PBEsol predicts that BaCa2PSb (P4mm) has a theoretical band gap of 1.5 eV. vdW-DF2 predicts that tetragonal Cu2AgAl (P4mm) has a theoretical band gap of 0.0 eV. LAK predicts that monoclinic MoOBr2I2 (C2/m) ((001)-plane biaxial strain: +1.5%) has a theoretical band gap of 0.0 eV. optB86b-vdW predicts that Si3C (C2/m) (+1.5% biaxial strain in the (001) plane) has a theoretical band gap of 0.0 eV. r2SCAN gives tetragonal Au2V3 (I4/mmm) (at the lattice parameters of Ta3Au2) (remark: doubtful) a theoretical band gap of 0.0 eV. DSH predicts that rhombohedral ordered Mg0.25Cd0.25Zn0.5Te (R3m) has a theoretical band gap of 2.4 eV. PBEsol predicts that monoclinic Pb5SrTe6 (C2/m) has a theoretical band gap of 1.0 eV. PBEsol gives orthorhombic MgSrGe (Pnma) (at the lattice parameters of SrMgSi) a theoretical band gap of 0.0 eV. GW (G0W0 from HSE06) gives rhombohedral Zn3CaSeTe3 (R3m) a theoretical band gap of 2.7 eV. LC-ωPBE gives trigonal ordered In0.5Al0.5As0.25Sb0.75 (P3m1) a theoretical band gap of 4.8 eV. SG4 gives rhombohedral ordered SrSe0.5Te0.5 (R-3m) a theoretical band gap of 1.6 eV. HSE06+D3(BJ) predicts that orthorhombic arsenic trisulfide (As2S3) (Pnma) has a theoretical band gap of 1.8 eV. Experimentally, As2S3 (amorphous) has a band gap of 2.4 eV. HSE06 gives rhombohedral MnW3Hf2 (R-3m) (at the lattice parameters of Hf2Cr3Mn) a theoretical band gap of 0.0 eV. HISS+SOC predicts that orthorhombic CdCa2AsSb (Cmc2_1) (at the lattice parameters of Ca2MgAsSb) has a theoretical band gap of 1.4 eV. LDA predicts that rhombohedral Y2GeC (R-3m) (at the lattice parameters of Y2SnC) has a theoretical band gap of 0.0 eV. r²SCAN+rVV10 predicts that tetragonal Sb2Se (P4/nmm) has a theoretical band gap of 0.0 eV. LDA gives Cd2TeSe (P-4m2) a theoretical band gap of 0.4 eV. r²SCAN+D3(BJ)-ATM+SOC predicts that orthorhombic Fr2SeS2 (Cmc2_1) has a theoretical band gap of 1.4 eV. PBEsol predicts that monoclinic PbCd2MgSSe3 (Pm) (at the lattice parameters of MgCd2HgSSe3) has a theoretical band gap of 0.3 eV. revPBE0 gives rhombohedral Lu2MgGeO6 (R3) ((0001)-plane biaxial strain: -1.2%) a theoretical band gap of 7.0 eV. HSE06 gives rhombohedral ZnRb4Sb2 (R-3m) (at the lattice parameters of K4ZnSb2) a theoretical band gap of 1.6 eV. HSE06 gives rhombohedral InYMgSiO6 (R3) a theoretical band gap of 4.4 eV. PBEsol+U predicts that rhombohedral BaB2HfO6 (R-3) has a theoretical band gap of 4.6 eV. r2SCAN gives palladinite (palladium oxide) a theoretical band gap of 0.0 eV. In the lab, it shows an optical gap of 0.6 eV (298 K, diffuse reflectance). PBEsol gives hexagonal lithium disulfide (LiS) (P-6m2) a theoretical band gap of 0.0 eV. HSE06 gives orthorhombic CdPb3Te4 (Pmmm) ((001) biaxial strain, ε∥ = +2%, ε⊥ = 0) a theoretical band gap of 0.2 eV. rVV10 gives orthorhombic germanium selenide (GeSe) (Pmn2_1) a theoretical band gap of 0.7 eV. In the lab, GeSe (orthorhombic, Pnma) shows a band gap of 1.16 eV. HSE06 gives rhombohedral V3WTi4C4 (R3m) a theoretical band gap of 0.0 eV. GW (G0W0 from PBEsol) predicts that cubic IrRh3 (Pm-3m) has a theoretical band gap of 0.0 eV. r²SCAN+D3(BJ)-ATM gives rhombohedral WScMg2S6 (R3) a theoretical band gap of 0.0 eV. r²SCAN+SOC gives orthorhombic Ti3WC4 (Amm2) a theoretical band gap of 0.0 eV. B3PW91 predicts that rocksaline MoMgN2 has a theoretical band gap of 1.7 eV.